Simulation summary

We ran r2SCAN on the (010) facet of CoCu2Al (C2/m, monoclinic) (8.1 Å film) and found that its surface energy per unit area is 1.98 J/m^2.
When a palladium substitutional on zinc in ecandrewsite (ZnTiO3) (1 in 8) is calculated with mBEEF, the net magnetic moment of the simulation cell (spin only) is 2 Bohr magnetons and the maximum site-projected spin moment is 1.335 Bohr magnetons.
We ran PBEsol on Ca2TaIr4Ga3 (C222) (remark: doubtful: it relaxed to a cell whose proportions differ from the given one's by over 8%) and found that its near-Fermi-level density of states (DOS, window half-width ≈ 0.4 eV) is 0.496 states/eV per atom.
When SrFeO6I (P312) is calculated with r2SCAN (remark: not the ground state), the E_form is -1.51 eV atom⁻¹.
When the (100) surface of PuRu2Si2 (I4/mmm) (6.1 Å film) is calculated with PBEsol, the near-Fermi-level density of states (DOS, window half-width ≈ 0.2 eV) is 2.284 states/eV per atom and the spin polarization near EF is 75.92 %.
We ran r2SCAN on Ag4SiSe4 (Cm, monoclinic) and found that its harmonic average of the effective mass of holes over crystal directions is 1.495 m_e.
We ran rMS-RPBEl on Hf4S (P2/c, monoclinic) (remark: doubtful: it includes the strain energy of another functional's geometry) and found that its E_form is -0.52 eV atom⁻¹.
We ran PBEsol on the (11-20) surface of Y2SnC (R-3m) (5.4 Å film) and found that its calculated band-gap energy is 0.00 eV.
When a neutral magnesium-on-rhodium antisite (next to 2 In and 6 Mg) in Mg2Rh3In (Cmmm, orthorhombic) (54-atom cell) is calculated with r2SCAN, the near-Fermi-level density of states (DOS, window half-width ≈ 0.4 eV) is 0.374 states/eV per atom.
When the (001) facet of Ni5GeAs2 (Immm, orthorhombic) (16.8 Å film) is calculated with HSE06, the near-Fermi-level density of states (DOS, window half-width ≈ 0.2 eV) is 0.342 states/eV per atom.
When a neutral germanium vacancy (site 2 of 2) in BaLaRu2Ge2 (P4mm, tetragonal) (24-atom cell) is calculated with PBEsol, the near-Fermi-level density of states (DOS, window half-width ≈ 0.4 eV) is 0.732 states/eV per atom.
We ran LDA on an antimony substitutional on bismuth in MgIn8Bi6 (R-3, rhombohedral) (1 in 12) and found that its near-Fermi-level density of states (DOS, window half-width ≈ 0.4 eV) is 0.410 states/eV per atom.
We ran HSE06 on ScTiPd2 (P4/mmm, tetragonal) and found that its near-Fermi-level density of states (DOS, window half-width ≈ 0.4 eV) is 0.698 states/eV per atom.
When the (001) surface of BaScCuTe3 (P21/m) (9.2 Å film) is calculated with r2SCAN, the ionization potential (IP) is 4.78 eV.
When the (100) facet of CsLi2Sb (Pmmn, orthorhombic) (19.1 Å film) is calculated with HISS+SOC, the calculated band-gap energy is 1.61 eV.
When a gallium substitutional on manganese in L12 MnPt3 (Pm-3m, cubic) (1 in 8) is calculated with SevenNet-l3i5 (machine-learned potential), the substitution energy is -0.13 eV.
We ran r2SCAN on Ti5Cu3 (P4/mmm) and found that its unit-cell edge length a is 2.896 Å and its c is 14.25 Å.
We ran PET-MAD-S 1.6+D3(BJ) (machine-learned potential) on a neutral selenium vacancy (next to 4 Zn) in Be2CdZn2Se5 (R3m, rhombohedral) (40-atom cell, from the pure elements) and found that its ΔEf is 4.08 eV.
We ran r²SCAN+SOC on Pt5Cu2Ga (Pbam, orthorhombic) (remark: doubtful: it includes the strain energy of another functional's geometry) and found that its E_form is -0.29 eV atom⁻¹.
We ran PBEsol on the (110) facet of Ti5CN4 (I4/mmm, tetragonal) (8.4 Å film) and found that its work function φ is 3.10 eV.
When the (010) facet of Si2CGe (C2/m, monoclinic) (5.3 Å film) is calculated with r2SCAN, the work function φ is 4.64 eV.
We ran PET-MAD-S 1.6 (machine-learned potential) on NbMo5CN5 (Pm, monoclinic) and found that its E_form is -0.55 eV atom⁻¹.
When Re substituting for V in Zn3V2O8 (Cmce) (1 in 4) is calculated with BEEF-vdW (remark: doubtful: it includes the strain energy of another functional's geometry), the substitution energy is 4.93 eV.
We ran HSE06 on a neutral cadmium-on-polonium antisite in CdPo (F-43m, cubic) (32-atom cell) (remark: doubtful) and found that its net magnetic moment of the simulation cell (spin only) is 0.000 Bohr magnetons.
We ran r2SCAN on an aluminum substitutional on zinc (next to 3 In and 6 La) in LaZnIn (P31m, trigonal) (1 in 9) and found that its near-Fermi-level density of states (DOS, window half-width ≈ 0.4 eV) is 0.622 states/eV per atom.
When a neutral H interstitial in AlSi2O6 (C222) (36-atom cell) is calculated with r2SCAN, the displacement d_max of the most displaced host atom is 0.357 Å.
When the (10-10) surface of Y2ZrN3 (P-3m1) (8.7 Å film) is calculated with vdW-DF3-opt2, the near-Fermi-level density of states (DOS, window half-width ≈ 0.2 eV) is 0.353 states/eV per atom.
When the (001) facet of SrPd2Sb (Pnma, orthorhombic) (9.5 Å film) is calculated with r2SCAN, the near-Fermi-level density of states (DOS, window half-width ≈ 0.2 eV) is 0.433 states/eV per atom.
We ran BEEF-vdW on Cs substituting for Ba in cubic BaFeO3 (Pm-3m) (1 in 8) (remark: doubtful) and found that its near-Fermi-level density of states (DOS, window half-width ≈ 0.4 eV) is 0.301 states/eV per atom and its spin polarization near EF is -22.57 %.
When Sc2Ir3Ga (P-3m1) is calculated with r2SCAN, the unit-cell edge length a is 4.442 Å and the c is 10.89 Å.
When a nickel substitutional on cobalt in NpCo2 (Fd-3m, cubic) (1 in 16) is calculated with BEEF-vdW (remark: doubtful: it includes the strain energy of another functional's geometry), the substitution energy is -2.37 eV.
When LiScIrSb (F-43m) is calculated with BLYP, the effective mass of electrons is 0.35 m_e.